{"formula": "Sn2SbAsSTe4", "sg": "C2/m", "xc": "rev-vdW-DF2", "mixing energy relative to Sn2Sb2STe4 and Sn2As2STe4 in the P-3m1 structure [meV atom⁻¹]": 4.578}